First-principles data

With r2SCAN+rVV10, we obtain for Tl3YI6 [C2] a mean Bader charge (Tl) of 0.59 e, a mean Bader charge (Y) of 1.97 e and a mean Bader charge (I) of -0.63 e.
Calculations on Ba2In4Ga3Bi [P-4m2] with DFT-r2SCAN yield a mean Bader charge (Ba) of 1.27 e, a mean Bader charge (In) of -0.16 e, a mean Bader charge (Ga) of -0.46 e and a mean Bader charge (Bi) of -0.54 e.
Calculations on CuZn2AlSe4 [I-42m] with DFT-r2SCAN yield a mean Bader charge (Cu) of 0.42 e, a mean Bader charge (Zn) of 0.83 e, a mean Bader charge (Al) of 2.22 e and a mean Bader charge (Se) of -1.07 e.
With DFT-r2SCAN, we obtain for Au6Sn2Si [P21/c] a mean Bader charge (Au) of -0.44 e, a mean Bader charge (Sn) of 0.78 e and a mean Bader charge (Si) of 1.09 e.
Calculations on Fe3Ge [Fm-3m] with DFT-r2SCAN yield a mean Bader charge (Fe) of 0.11 e and a mean Bader charge (Ge) of -0.33 e.
Calculations on Zr6FeAl2H10 [P-62c] with DFT-r2SCAN yield a mean Bader charge (Zr) of 1.42 e, a mean Bader charge (Fe) of -0.01 e, a mean Bader charge (Al) of -0.91 e and a mean Bader charge (H) of -0.67 e.
With DFT-r2SCAN, we obtain for Ca2RhSbO6 [P21/c] a mean Bader charge (Ca) of 1.60 e, a mean Bader charge (Rh) of 1.40 e, a mean Bader charge (Sb) of 3.01 e and a mean Bader charge (O) of -1.27 e.
With DFT-r2SCAN, we obtain for ScZnGaSn [Pmmm] a mean Bader charge (Sc) of 1.41 e, a mean Bader charge (Zn) of -0.25 e, a mean Bader charge (Ga) of -0.55 e and a mean Bader charge (Sn) of -0.62 e.
With r2SCAN+rVV10, we obtain for AgAlCl4 [I-4] a mean Bader charge (Ag) of 0.60 e, a mean Bader charge (Al) of 2.46 e and a mean Bader charge (Cl) of -0.76 e.
Calculations on Ti6Pd5Sn [Cmmm] with DFT-r2SCAN yield a mean Bader charge (Ti) of 1.20 e, a mean Bader charge (Pd) of -1.30 e and a mean Bader charge (Sn) of -0.69 e.
With r2SCAN+rVV10, we obtain for Al(NO3)3·6H2O [C2/c] a mean Bader charge (N) of 0.89 e, a mean Bader charge (H) of 0.66 e, a mean Bader charge (Al) of 2.62 e and a mean Bader charge (O) of -0.88 e.
Calculations on NaPb2BiSe4 [P2/m] with r2SCAN+rVV10 yield a mean Bader charge (Na) of 0.85 e, a mean Bader charge (Pb) of 0.95 e, a mean Bader charge (Bi) of 1.14 e and a mean Bader charge (Se) of -0.97 e.
With DFT-r2SCAN, we obtain for K2IrOs3O12 [C2] a mean Bader charge (K) of 0.92 e, a mean Bader charge (Ir) of 1.99 e, a mean Bader charge (Os) of 2.60 e and a mean Bader charge (O) of -0.97 e.
Calculations on CaGd4O7 [P-1] with DFT-r2SCAN yield a mean Bader charge (Ca) of 1.55 e, a mean Bader charge (Gd) of 2.10 e and a mean Bader charge (O) of -1.42 e.
Calculations on CaY2Te4 [Imma] with r2SCAN+rVV10 yield a mean Bader charge (Ca) of 1.47 e, a mean Bader charge (Y) of 1.87 e and a mean Bader charge (Te) of -1.30 e.
Calculations on C14H13NO3S [P-1] with r2SCAN+rVV10 yield a mean Bader charge (C) of 0.07 e, a mean Bader charge (H) of 0.10 e, a mean Bader charge (O) of -1.32 e, a mean Bader charge (N) of -1.43 e and a mean Bader charge (S) of 3.15 e.
Calculations on LaAcI5 [P21/m] with r2SCAN+rVV10 yield a mean Bader charge (La) of 1.62 e, a mean Bader charge (Ac) of 1.81 e and a mean Bader charge (I) of -0.69 e.
Calculations on Cs3Ru2OCl10 [I4/mmm] with r2SCAN+rVV10 yield a mean Bader charge (Cs) of 0.88 e, a mean Bader charge (Ru) of 1.63 e, a mean Bader charge (O) of -0.73 e and a mean Bader charge (Cl) of -0.52 e.
Calculations on K4Ac3PuS8 [R-3m] with r2SCAN+rVV10 yield a mean Bader charge (K) of 0.81 e, a mean Bader charge (Ac) of 2.05 e, a mean Bader charge (Pu) of 1.86 e and a mean Bader charge (S) of -1.41 e.
Calculations on Ca2MnRh2 [C2/c] with DFT-r2SCAN yield a mean Bader charge (Ca) of 1.32 e, a mean Bader charge (Mn) of 0.27 e and a mean Bader charge (Rh) of -1.46 e.
With DFT-r2SCAN, we obtain for LiCaSnN [I4mm] a mean Bader charge (Li) of 0.86 e, a mean Bader charge (Ca) of 1.44 e, a mean Bader charge (Sn) of -0.44 e and a mean Bader charge (N) of -1.85 e.
With DFT-r2SCAN, we obtain for MgHf2Zn6 [P6/mmm] a mean Bader charge (Mg) of 1.57 e, a mean Bader charge (Hf) of 1.30 e and a mean Bader charge (Zn) of -0.69 e.
With r2SCAN+rVV10, we obtain for La6GeAs2Se3 [C2/m] a mean Bader charge (La) of 1.61 e, a mean Bader charge (Ge) of -1.89 e, a mean Bader charge (As) of -1.76 e and a mean Bader charge (Se) of -1.42 e.
Calculations on K3Cr(AsO4)2 [P-3m1] with r2SCAN+U yield a mean Bader charge (K) of 0.86 e, a mean Bader charge (Cr) of 2.00 e, a mean Bader charge (As) of 2.82 e and a mean Bader charge (O) of -1.28 e.